With r2SCAN, we obtain for orthorhombic Ag3Ba4Mn2O4S4 in Ibam (remark: the magnetic order is undecided) a magnetization M of 0.00 Bohr magnetons per atom.
Calculations on CaSeO4 in I41/a with r²SCAN+rVV10 yield a magnetization M of 0.00 Bohr magnetons per atom.
With r²SCAN+rVV10, we obtain for sulvanite Cu3NbS4 in P-43m a magnetization M of 0.00 Bohr magnetons per atom.
Calculations on KAgCd in Imma with r2SCAN yield a magnetization M of 0.00 Bohr magnetons per atom.
Calculations on orthorhombic Au4In2Pd in Cmmm with r2SCAN yield a magnetization M of 0.00 Bohr magnetons per atom.
Calculations on clausthalite (lead selenide) with r2SCAN yield a magnetization M of 0.00 Bohr magnetons per atom.
With r2SCAN, we obtain for hexagonal Hg2Yb in P6/mmm a magnetization M of 0.00 Bohr magnetons per atom.
With r²SCAN+U, we obtain for TlMoF4 in C2/c a magnetization M of 0.00 Bohr magnetons per atom.
With r2SCAN, we obtain for orthorhombic C3CrSc2 in Pbam a magnetization M of 0.18 Bohr magnetons per atom.
Calculations on orthorhombic LiInSe2 (lithium indium diselenide) in Pna21 with r2SCAN yield a magnetization M of 0.00 Bohr magnetons per atom.
Calculations on orthorhombic As2BaPd in Cmcm with r2SCAN yield a magnetization M of 0.00 Bohr magnetons per atom.
With HSE06, we obtain for monoclinic Bi3MoO7 in C2 a magnetization M of 0.00 Bohr magnetons per atom.
Calculations on BaGaF5 in P212121 with r2SCAN yield a magnetization M of 0.00 Bohr magnetons per atom.
With r2SCAN, we obtain for monoclinic Er3Ga4Ni2 in C2/m (remark: 4f moments left out) a magnetization M of 0.00 Bohr magnetons per atom.
With HSE06, we obtain for orthorhombic AsCuGeS in Pca21 a magnetization M of 0.00 Bohr magnetons per atom.
With r²SCAN+rVV10, we obtain for rhombohedral ordered Mg0.2Hg0.8Te in R3m a magnetization M of 0.00 Bohr magnetons per atom.
With HSE06, we obtain for cubic Cu3KSe4Ti in P-43m a magnetization M of 0.00 Bohr magnetons per atom.
Calculations on tetragonal Ga5PaPd in P4/mmm with r2SCAN yield a magnetization M of 0.00 Bohr magnetons per atom.
With r²SCANh, we obtain for half-Heusler yttrium platinum antimonide a magnetization M of 0.00 Bohr magnetons per atom.
Calculations on beta-diniobium carbide with r2SCAN yield a magnetization M of 0.00 Bohr magnetons per atom.
Calculations on Zn3Al2S6 in C2 with r2SCAN yield a magnetization M of 0.00 Bohr magnetons per atom.
With r²SCAN+rVV10, we obtain for K3Ag3P2 in R-3m a magnetization M of 0.00 Bohr magnetons per atom.
Calculations on hexagonal RuTc in P-6m2 with r2SCAN yield a magnetization M of 0.00 Bohr magnetons per atom.
With PBEsol, we obtain for Pd5Pt2 in C2/m a magnetization M of 0.00 Bohr magnetons per atom.
Calculations on rhombohedral BiCuP2S6 in R-3 with r²SCAN+rVV10 yield a magnetization M of 0.00 Bohr magnetons per atom.
With HSE06, we obtain for monoclinic Y2GeO5 (yttrium oxyorthogermanate) in C2/c a magnetization M of 0.00 Bohr magnetons per atom.
With r²SCAN+rVV10, we obtain for β-gallium oxyhydroxide a magnetization M of 0.00 Bohr magnetons per atom.
Calculations on monoclinic SbSc3Te2 in C2/c with r2SCAN yield a magnetization M of 0.00 Bohr magnetons per atom.
With r2SCAN, we obtain for tetragonal ScSi2Zr2 in P4/mbm (remark: the magnetic order is undecided) a magnetization M of 0.16 Bohr magnetons per atom.
With r2SCAN, we obtain for hexagonal MnTe2Zr6 in P-62m a magnetization M of 0.26 Bohr magnetons per atom.
Calculations on orthorhombic Ni4Pr3Si4 in Immm with r2SCAN (remark: 4f moments left out) yield a magnetization M of 0.00 Bohr magnetons per atom.
Calculations on monoclinic Br4CrLi in P2/c with r²SCAN+rVV10 (remark: the magnetic order is undecided) yield a magnetization M of 0.50 Bohr magnetons per atom.